DFT results

Compound, Symmetry, Theory, Remark, ΔH_mix relative to Nb2Pd (Fmmm) and Nb2Ag (Fmmm) [meV/atom]
Nb4AgPd, Cmmm, WC, doubtful: it includes the strain energy of another functional's geometry, -2.946